Simulation summary

crystal & symmetry & functional & ε(0) \\
\hline
BiBr3Cl3Li2Rb & P1 & PBEsol & 9.1 \\